First-principles data

| crystal | case | method | remark | result |
|---|---|---|---|---|
| free pair of neutral bromine and tungsten atoms | lowest electronic state found, head-on collision, by centre-of-mass energy | scalar-relativistic r2SCAN | not checked against measurements | r_min at 300 eV 0.919 angstrom; r_min at 1000 eV 0.679 angstrom; r_min at 3000 eV 0.503 angstrom |
| free pair of neutral rubidium and iridium atoms | lowest electronic state found, head-on collision, by centre-of-mass energy | scalar-relativistic CCSD(T) | not checked against measurements | r_min at 300 eV 0.945 angstrom; r_min at 1000 eV 0.702 angstrom; r_min at 3000 eV 0.515 angstrom |
| an isolated pair of neutral Ga and Os atoms | lowest electronic state found, head-on collision, by centre-of-mass energy | scalar-relativistic ωB97M-V | not checked against measurements | r_min at 300 eV 0.886 angstrom; r_min at 1000 eV 0.663 angstrom; r_min at 3000 eV 0.4896 angstrom |
| neutral Au atom interacting with a second neutral Au atom in vacuum | lowest electronic state found, head-on collision, by centre-of-mass energy | scalar-relativistic PBE0 | not checked against measurements | r_min at 1000 eV 0.792 angstrom; r_min at 3000 eV 0.596 angstrom |
| free pair of neutral tin and lead atoms | lowest electronic state found, head-on collision, by centre-of-mass energy | scalar-relativistic LDA | not checked against measurements | r_min at 300 eV 1.034 angstrom; r_min at 1000 eV 0.776 angstrom; r_min at 3000 eV 0.570 angstrom |
| free pair of neutral krypton and gold atoms | lowest electronic state found, head-on collision, by centre-of-mass energy | scalar-relativistic PBE0 | not checked against measurements | r_min at 1 eV 2.274 angstrom; r_min at 3 eV 2.013 angstrom; r_min at 10 eV 1.734 angstrom; r_min at 30 eV 1.476 angstrom; r_min at 100 eV 1.194 angstrom; r_min at 300 eV 0.953 angstrom |
| free pair of neutral titanium and iridium atoms | lowest electronic state found, head-on collision, by centre-of-mass energy | scalar-relativistic Hartree-Fock | not checked against measurements | r_min at 300 eV 0.850 angstrom; r_min at 1000 eV 0.633 angstrom; r_min at 3000 eV 0.4524 angstrom |
| an isolated pair of neutral Rb and Cs atoms | lowest electronic state found, head-on collision, by centre-of-mass energy | scalar-relativistic PBE0 | not checked against measurements | r_min at 1 eV 2.829 angstrom; r_min at 3 eV 2.449 angstrom; r_min at 10 eV 2.042 angstrom; r_min at 30 eV 1.679 angstrom; r_min at 100 eV 1.292 angstrom; r_min at 300 eV 0.972 angstrom |